Relaxed structures from a DFT study of Zn on Ga's site next to a vacancy of P in GaP (F-43m)

They can include metastable forms, forms that only their symmetry keeps from distorting, and reference structures, such as a clean host or a free molecule. Many lattices were held, and may come from another functional. Learned potentials proposed many of the starting structures, and made any amorphous part.

A supercell with the defect (107 Ga, 107 P and 1 Zn atoms, charge +2), relaxed in r2SCAN:
215
Lattice="0 0 16.3558 0 16.3559 0 -16.3559 0 0" pbc="T T T"
Ga -13.585 2.705 0.027
Ga -8.198 2.733 0.012
Ga -10.893 5.459 0.007
Ga -5.486 5.486 0.02
Ga -13.626 8.186 0.004
Ga -8.182 8.182 0.007
Ga -2.733 8.198 0.012
Ga -16.346 10.9 0.01
Ga -10.9 10.9 0.003
Ga -5.459 10.894 0.006
Ga -8.186 13.627 0.004
Ga -2.705 13.586 0.028
Ga -10.9 16.346 0.01
Ga -3.02 3.02 0.318
Zn -16.091 16.091 0.264
P -4.113 1.321 1.4
P -14.985 1.401 1.371
P -9.544 1.361 1.369
P -12.252 4.101 1.368
P -6.822 4.09 1.368
P -1.321 4.113 1.4
P -14.988 6.817 1.368
P -9.539 6.821 1.368
P -4.09 6.822 1.368
P -12.267 9.544 1.366
P -6.82 9.539 1.368
P -1.361 9.544 1.369
P -14.995 12.278 1.361
P -9.544 12.267 1.366
P -4.101 12.252 1.368
P -12.278 14.995 1.361
P -6.817 14.988 1.368
P -1.401 14.985 1.371
Ga -13.623 0.019 2.733
Ga -10.901 2.728 2.735
Ga -13.624 5.452 2.732
Ga -8.184 5.46 2.736
Ga -16.352 8.186 2.729
Ga -10.905 8.182 2.73
Ga -5.46 8.184 2.736
Ga -13.632 10.912 2.724
Ga -8.182 10.905 2.73
Ga -2.728 10.901 2.735
Ga -10.912 13.632 2.724
Ga -5.452 13.624 2.732
Ga -0.019 13.623 2.733
Ga -8.186 16.352 2.729
Ga -16.328 2.705 2.77
Ga -5.488 2.739 2.765
Ga -2.739 5.488 2.765
Ga -2.705 16.328 2.77
P -12.256 1.366 4.099
P -6.828 1.353 4.103
P -1.361 1.361 4.107
P -14.987 4.101 4.104
P -9.539 4.091 4.094
P -4.09 4.09 4.098
P -12.265 6.817 4.09
P -6.816 6.816 4.094
P -1.352 6.828 4.103
P -14.989 9.544 4.088
P -9.542 9.542 4.091
P -4.091 9.539 4.094
P -12.268 12.268 4.088
P -6.817 12.266 4.09
P -1.366 12.256 4.099
P -14.995 14.995 4.078
P -9.544 14.989 4.088
P -4.101 14.987 4.104
Ga -13.632 13.632 5.444
Ga -13.621 2.728 5.455
Ga -8.183 2.731 5.46
Ga -2.726 2.726 5.461
Ga -16.349 5.459 5.462
Ga -10.902 5.456 5.453
Ga -5.458 5.458 5.459
Ga -13.626 8.182 5.45
Ga -8.181 8.181 5.454
Ga -2.731 8.183 5.46
Ga -16.353 10.9 5.456
Ga -10.905 10.905 5.451
Ga -5.456 10.902 5.453
Ga -8.182 13.626 5.45
Ga -2.727 13.621 5.455
Ga -16.346 16.346 5.456
Ga -5.459 16.349 5.462
Ga -10.9 16.353 5.455
P -14.986 1.361 6.811
P -9.539 1.361 6.817
P -4.093 1.363 6.814
P -12.262 4.091 6.816
P -6.815 4.09 6.818
P -1.363 4.093 6.814
P -14.988 6.821 6.817
P -9.54 6.816 6.816
P -4.09 6.815 6.818
P -12.265 9.542 6.814
P -6.816 9.54 6.816
P -1.361 9.539 6.817
P -14.989 12.267 6.811
P -9.542 12.265 6.814
P -4.091 12.262 6.816
P -12.267 14.989 6.811
P -6.821 14.988 6.817
P -1.361 14.986 6.811
Ga -16.344 2.733 8.158
Ga -10.896 2.731 8.172
Ga -5.452 2.726 8.174
Ga -13.62 5.46 8.171
Ga -8.178 5.455 8.178
Ga -2.726 5.452 8.174
Ga -16.349 8.182 8.173
Ga -10.901 8.181 8.175
Ga -5.455 8.178 8.178
Ga -13.626 10.905 8.173
Ga -8.181 10.902 8.175
Ga -2.731 10.896 8.172
Ga -16.352 13.627 8.17
Ga -10.905 13.626 8.173
Ga -5.46 13.62 8.171
Ga -8.182 16.349 8.173
Ga -2.733 16.344 8.158
Ga -13.627 16.352 8.17
P -12.252 1.353 9.528
P -6.823 1.37 9.532
P -1.361 1.361 9.509
P -14.988 4.09 9.534
P -9.537 4.09 9.541
P -4.089 4.09 9.542
P -12.262 6.816 9.54
P -6.813 6.813 9.543
P -1.37 6.824 9.532
P -14.988 9.539 9.535
P -9.54 9.54 9.54
P -4.09 9.538 9.541
P -12.265 12.266 9.538
P -6.816 12.262 9.54
P -1.353 12.253 9.528
P -14.988 14.988 9.539
P -9.539 14.988 9.535
P -4.09 14.988 9.534
Ga -0.008 0.009 10.857
Ga -13.591 2.739 10.868
Ga -8.182 2.726 10.903
Ga -2.712 2.712 10.856
Ga -16.336 5.487 10.869
Ga -10.897 5.458 10.898
Ga -5.453 5.453 10.903
Ga -13.62 8.185 10.896
Ga -8.178 8.178 10.901
Ga -2.726 8.182 10.903
Ga -16.349 10.893 10.897
Ga -10.902 10.903 10.899
Ga -5.458 10.897 10.898
Ga -13.624 13.624 10.904
Ga -8.184 13.62 10.896
Ga -2.739 13.591 10.868
Ga -10.893 16.349 10.897
Ga -5.486 16.336 10.869
P -14.956 1.321 12.242
P -4.107 1.391 12.248
P -1.391 4.107 12.248
P -1.321 14.956 12.242
P -9.542 1.363 12.263
P -12.258 4.09 12.266
P -6.814 4.089 12.266
P -14.988 6.822 12.266
P -9.537 6.815 12.266
P -4.089 6.814 12.266
P -12.262 9.539 12.265
P -6.815 9.538 12.266
P -1.363 9.542 12.263
P -14.987 12.252 12.254
P -9.539 12.262 12.264
P -4.09 12.258 12.266
P -12.252 14.987 12.254
P -6.822 14.988 12.266
Ga -16.038 3.02 13.335
Ga -3.02 16.038 13.335
Ga -10.895 2.726 13.63
Ga -5.5 2.712 13.643
Ga -13.591 5.488 13.617
Ga -8.182 5.452 13.63
Ga -2.712 5.5 13.643
Ga -16.344 8.198 13.623
Ga -10.896 8.183 13.625
Ga -5.452 8.182 13.63
Ga -13.621 10.901 13.628
Ga -8.183 10.896 13.625
Ga -2.726 10.895 13.63
Ga -10.901 13.621 13.628
Ga -5.488 13.591 13.617
Ga -8.198 16.344 13.623
Ga -16.328 13.585 13.651
Ga -13.585 16.328 13.651
P -12.249 1.361 14.994
P -6.847 1.361 14.995
P -14.956 4.113 15.034
P -9.542 4.093 14.993
P -4.107 4.107 14.965
P -12.252 6.828 15.003
P -6.823 6.824 14.985
P -1.361 6.847 14.995
P -14.986 9.544 14.994
P -9.539 9.539 14.995
P -4.093 9.542 14.993
P -1.361 12.249 14.994
P -12.256 12.256 14.99
P -6.828 12.253 15.003
P -14.985 14.985 14.955
P -9.544 14.986 14.995
P -4.113 14.956 15.035
Ga -5.499 0.008 16.347
Ga -0.008 5.499 16.347
Ga -13.623 13.623 16.337
